Calculated properties

| Compound | Space group | Case | Functional | Remark | Result |
|---|---|---|---|---|---|
| Ag substituting for Ru in amorphous Ru₃₇Ta₃₇N₂₆ | - | unweighted average over sites | DFT (r2SCAN) | a learned potential made the glass | Ag Bader charge -0.38 e; volume enclosed by the zero-flux surfaces around Ag 16.6 Å^3; atomic magnetic moment of Ag 0.0 Bohr magnetons; nearest-neighbour distance from Ag 2.58 Å |
| aqueous [Ti(C5H7O2)(OH)3(H2O)] | - | distorted octahedral, singlet, ligand bound by 2 carbonyl O; ligand, in any protonation state: acetylacetonate | ωB97M-V/SMD//B3LYP-D4 with no outer waters | - | energy of the highest occupied molecular orbital -9.065 eV; ε_LUMO (orbital may be diffuse) 0.179 eV; continuum solvation energy -111.0 kJ/mol; molecular dipole moment 12.32 D |
| a-SiOCN (11 at.% H, Si₄₀O₄₀N₁₈C₁₀H₁₄ supercell) | - | reaction Si-C + NH3 → Si-NH2 + H-C of one molecule with one Si-C bond, at one 1.98 Å bond picked for a low transition state and for a low product, with the attacked Si bonded to 2 O, 1 N and 1 C, and the leaving C to 2 H and 2 Si at angles of 97°, 109° and 140° to the bond, at the transition state | r²SCAN+rVV10 | the glass is a bond-switching model | Si(attacked)–C(leaving) distance 2.65 Å; distance of the molecule's nitrogen atom from the attacked silicon atom 1.87 Å; N(molecule)–H(transferred) distance 1.04 Å; interatomic distance between the departing C and the migrating H 2.27 Å |
| a-InGaZnO₄ (low density, 5.24 g/cc) | - | O atom (neighbours In at 2.06 Å (which has 5 O), In at 2.06 Å (6 O), In at 2.14 Å (5 O), In at 2.64 Å (6 O)), pristine, quenched model 3 | DFT (r2SCAN) | not checked against measurements; a learned potential made the glass | initial-state O 1s core-level binding energy shift relative to the O average in the defect-free film -0.07 eV |
| an O vacancy near the interface of Al2O3 on 4H-SiC(0001) | - | 3.4 Å into the amorphous Al2O3 from interface 1, the Si face, (0001), of 4H-SiC against Al2O3, at a site bonded to 3 Al | hybrid DFT (HSE06) | one site in one model; shallow levels aren't counted; includes a wider rearrangement of the stack; a lower structure may be missing | lowest-formation-energy charge state with the Fermi level at the valence band edge of 4H-SiC 2 e; lowest-formation-energy charge state at the 4H-SiC conduction band minimum 0.00 e |
| a regular In-O bond near the interface of amorphous Al2O3 on amorphous InGaZn4O7 | - | 2.0 Å into the amorphous InGaZn4O7 from interface 2, total charge 0, reaction: In-O + H2O → In-OH + H-O | r²SCAN + harmonic transition-state theory | one path at one site in one model; more than one step, with one saddle converged; only H's modes are counted, with one too many at the saddle; no tunnelling; not checked against measurements | forward-rate isotope ratio, H over D, at T = 125 °C 0.9; forward-rate isotope ratio, H over D, at T = 400 °C 0.9; deuterium kinetic isotope effect (k_H/k_D) for the backward reaction at 125 °C 1.0; deuterium kinetic isotope effect (k_H/k_D) for the backward reaction at 400 °C 1.0 |
| gas-phase reaction InH2(OiPr) → InH(OiPr) + H | - | - | a collision-limit estimate on ωB97M(2)//PBE0-D3(BJ) | not checked against measurements | upper bound on log10(k∞/s⁻¹) at 200 °C -15.8; upper bound on log10(k∞/s⁻¹) at 300 °C -10.2; upper bound on log10(k∞/s⁻¹) at 400 °C -6.3 |
| diamond cubic Si | Fd-3m | interstitial Au, charge 0, spin 1/2, about Td symmetry, nucleus: Si with 4 Si at 2.36 Å, 4.7 Å from the atom with the most spin, mean of 4 alike | DD-PBE0 on HSE06 geometries | this charge is never the stable one; probably depends on the cell's size; the isotropic part lacks core polarization | isotropic HFCC of ²⁹Si -20.8 MHz; ²⁹Si dipolar hyperfine coupling T (A∥ = a_iso + 2T) -0.27 MHz |
| gas-phase dissociative ionization e⁻ + V(OiPr) → V⁺ + OiPr + 2 e⁻ | - | - | r²SCAN-D4//ωB97X-D3(BJ) | not checked against measurements | 0 K thermochemical threshold energy 10.82 eV |
| beta-gallium(III) oxide | C2/m, no. 12 | tellurium-on-oxygen substitution (Te_O), 3-fold Ga-coordinated O site, mean distance 1.91 Å, total magnetic moment 0 μB for q = +4 and 1 μB for q = +3 | DD-r²SCAN | the same atoms are lower as another defect; a lower electronic state was found; one charge is never the lowest (negative U); an unsure charge correction; the host also self-traps holes; such values missed their lab check | vertical emission energy for radiative capture of a hole by the defect in charge state +3 0.47 eV |
| Pt(MeCp)Me3 adsorbed on amorphous Al2O3 with 7.2 F per nm² | - | adsorbed as the whole molecule, 0.90 per square nanometre | RPBE-D3//r²SCAN+rVV10 | not checked against measurements; one small patch, and a learned potential made the glass; the surface is metastable, as it has a lower form | E_ads (negative for stable adsorption) -1.08 eV |
| methyl-functionalized amorphous SiO₂ (model of SiOCH) with 2.8 Si-CH₃/nm² and 1.4 OH/nm² | - | reaction O-H* + PH2(tBu) → O-PH(tBu)* + H2 (PH2(tBu) = (tert-butyl)phosphine), surface cell area 1.45 nm² | HSE06-D3(BJ)//r²SCAN+rVV10 | not checked against measurements; one patch of a glass that a learned potential made; the slab may have a lower form | reaction energy before product desorption, relative to the separated reactants -0.32 eV; reaction energy between isolated reactants and isolated products -0.25 eV; product desorption energy 0.07 eV |
| the reaction SiHCl* → SiCl* + H* on Si-terminated ZrSi2(021) (axes c < a < b) | - | - | optB88-vdW//rev-vdW-DF2 | not checked against measurements | surface reaction energy ΔE, each adsorbate in its own cell -0.53 eV |
| bcc Mo Σ13(431)[1̄11] symmetric tilt GB with Ta solute | - | substitutional at Mo site, 3.95 solute atoms/nm² | LAK + Landauer transport | the same calculation in r2SCAN missed its lab check on pure metals' clean boundaries; may not be converged | segregation-induced change in GB specific resistance 0.002 fΩ m²; area-normalized resistance 0.864 fΩ m²; mean electron reflection probability 49.6 %; specific Landauer conductance (per unit area) 0.5736 ×10¹⁵ S/m² |
| gaseous PH2Et | - | name: ethylphosphine | binary-encounter-Bethe (BEB) theory on Hartree-Fock orbitals with an ωB97M-V threshold | not checked against measurements | total electron-impact ionization cross section at 70 eV 9.84 Å²; total electron-impact ionization cross section at 100 eV 9.39 Å²; total electron-impact ionization cross section at 200 eV 7.21 Å²; total electron-impact ionization cross section at 500 eV 4.11 Å²; total electron-impact ionization cross section at 1000 eV 2.46 Å² |
| In₂O₃ in the amorphous state | - | O atom (bonded to 3 In; 2.98 Å from the defect) at an O vacancy holding two H (charge +2; as one H on metal and a hydroxyl; the missing O was bonded to 4 In; nearest metals In at 2.0 Å, In at 2.1 Å, In at 2.7 Å, In at 2.8 Å and In at 3.8 Å) | DFT (r2SCAN) | such values missed their lab check; a learned potential made the glass | ¹⁷O quadrupole coupling C_Q (eQV_zz/h) 5.17 MHz; asymmetry parameter η of the electric field gradient tensor 0.48 |
| O⁺ fragment ion production via e⁻ + CrOF₂ → CrF₂ + O⁺ + 2e⁻ in the gas phase | - | - | B2GP-PLYP-D3(BJ)//ωB97X-D3(BJ) | not checked against measurements; spin-contaminated | 0 K thermochemical threshold energy 18.28 eV |
| O-site vacancy in 2:1 Ga:Zn amorphous oxide (cation atomic ratio) | - | mean of the samples | DD-PBE0 + transition-state theory with r²SCAN prefactors | a learned potential made the glass; not checked against measurements | lg(D / cm² s⁻¹) at 100 °C for q = +2 -23.6; lg(D / cm² s⁻¹) at 200 °C for q = +2 -18.9; lg(D / cm² s⁻¹) at 300 °C for q = +2 -15.9; lg(D / cm² s⁻¹) at 400 °C for q = +2 -13.8 |
| a shorted capacitor of polar (Pca21) Hf0.5Zr0.5O2 (001) between Mo(110) electrodes | - | 8 cation planes thick, ordered alloy, bcc Mo strained to fit the film, abrupt single-domain model, polarization counted from cubic fluorite, with 1 O removed for each outermost cation at its top interface, polarized away from the top interface, planes counted from the interface that the polarization points away from | r²SCAN+rVV10 | not checked against measurements | layer-averaged cation Bader charge (cation layer 7) 2.66 e; layer-averaged cation Bader charge (cation layer 8) 2.26 e |
| Ti₈C₅ | R3̄m, no. 166 | - | DFT (r2SCAN) | - | lattice parameter a (hexagonal setting) 6.121 Å; c_hex 14.855 Å |
| elementary step SiH₃I* → SiH₃* + I* on the Si termination of C54-TiSi₂(111) at 15.4 nm⁻² Si precoverage | - | supercell area of 1.36 nm² | rev-vdW-DF2 | this method missed its lab check on clean surfaces' barriers; the surface itself rearranges; the layer rearranges into a lower form than its reference; the layer is metastable | reverse reaction barrier with respect to separately adsorbed products 1.97 eV |
| fluorinated (1̄11) surface of monoclinic HfO₂ with 18.3 F atoms per nm² | - | surface O atom (bonded to 2 Hf; 3.6 Å below the adsorbate-free surface's top heavy atom) beside intact adsorbed SiMe2(NMe2)2, coverage = 0.76/nm2 | r²SCAN on r²SCAN+rVV10 geometries | the surface is metastable, as it has a lower form; a bond of the surface opens | ground-state QTAIM charge of O -1.18 e; atoms-in-molecules (AIM) charge on O with the core vacancy present and its charge counted -0.72 e |
| amorphous In-Ga-Zn oxide (In:Ga:Zn = 1:2:1) | - | O atom (of those within 4 Å) whose 1s level changes most at an O vacancy (charge +2) | LAK ΔSCF on r²SCAN geometries | not checked against measurements; a learned potential made the glass; some sites include a lasting rearrangement of the glass | O 1s ΔBE spread (1σ over 16 sites) 0.43 eV |
| clean Ru(0001) | - | reaction Ru(EtCp)2 → C14H17Ru* + H* (by C-H scission; Ru(EtCp)2 = bis(ethylcyclopentadienyl)ruthenium) at a full inhibitor layer of isopropanol (bound by iPrOH → C3H7O* + ½ H2; 3.8 per nm²), less one molecule per cell,, surface cell area 1.57 nm² | r²SCAN+rVV10 | not checked against measurements; the inhibitors move aside, over an unknown barrier | reaction energy before product desorption, relative to the separated reactants -0.13 eV |
| MgO (magnesia) | - | selenium-on-oxygen substitution (Se_O), defect conc. 1E20/cm³, charge 0 | PBEsol (partly with r²SCAN force constants) + T-matrix and Boltzmann transport | the same calculation in r2SCAN missed its lab check | k_L (T = 300 K, boundary scattering length 20 nm) 15.0 W m⁻¹ K⁻¹; k_L (T = 300 K, boundary scattering length 100 nm) 22.3 W m⁻¹ K⁻¹; k_L (T = 300 K, boundary scattering length 1000 nm) 29.5 W m⁻¹ K⁻¹ |
| rutile (titania) | - | carbon-on-oxygen substitution (C_O), using elemental reference phases for the atomic chemical potentials | rev-vdW-DF2 with HSE06 band edges | an unsure finite-size correction; not checked against measurements | energy of defect formation with the Fermi level at the gap centre 1.33 eV; preferred defect charge q with the electron chemical potential at mid-gap 6 e |
| isolated slab with 8 metal-atom layers built from bulk P42/nmc Hf₀.₅Zr₀.₅O₂ in the (101) orientation | - | indices defined for lattice constants 3.6, 3.6, 5.2 Å, hafnium and zirconium occupying alternate planes, double-sided adsorption with 4 H₂O per side in a 45 Å² cell | PBEsol on r²SCAN+rVV10 geometries | not checked against measurements; sensitive to the arrangement of H | absolute value of the vacuum-level discontinuity across the film 0.01 eV |
| the Σ13 (431)[-111] symmetric tilt grain boundary in CsCl-type RuAl | - | - | LDA + Landauer transport | the same calculation in r2SCAN missed its lab check on pure metals' clean boundaries; its magnetic state is unsure | spin-up channel area-specific resistance 2.10 fΩ m²; spin-down RA product 2.10 fΩ m² |
| isolated neutral F–K atom pair | - | state: lowest found, energy reference: free atoms | scalar-relativistic PBE0 | not checked against measurements | interatomic potential energy U(r) at r = 0.9 Å 50.08 eV; interatomic potential energy U(r) at r = 1 Å 31.26 eV; interatomic potential energy U(r) at r = 1.1 Å 20.08 eV; interatomic potential energy U(r) at r = 1.2 Å 12.75 eV; interatomic potential energy U(r) at r = 1.3 Å 7.394 eV; interatomic potential energy U(r) at r = 1.4 Å 3.352 eV |
| gas-phase oxidative addition Ir(EtCp) + HI → IrH(EtCp)I | - | - | r²SCAN-D4//ωB97X-D3(BJ) | the same calculation in ωB97M-V missed its lab check on transition metals' reaction enthalpies; strong spin-orbit coupling is left out | enthalpy change from reactants to products at 298 K -388.3 kJ/mol |
| the gas-phase insertion MoOCl4 + SiF2 → MoO(SiClF2)Cl3 | - | - | ωB97M-V//ωB97X-D3(BJ) | this method missed its lab check on transition metals' reaction enthalpies | enthalpy change from reactants to products at 298 K -197.2 kJ/mol; Gibbs free energy of reaction at 100 °C and 1 bar -134.9 kJ/mol; Gibbs free energy of reaction at 200 °C and 1 bar -117.5 kJ/mol; Gibbs free energy of reaction at 300 °C and 1 bar -100.3 kJ/mol; Gibbs free energy of reaction at 400 °C and 1 bar -83.1 kJ/mol |
| prereaction complex for gas-phase formation of Cu(NH₂NH) and HCl from CuCl and N₂H₄ by protonolysis | - | singlet spin state | PW6B95-D3(BJ)//ωB97X-D3(BJ) | not checked against measurements | H − H(separated reactants) at 298 K -153.3 kJ/mol |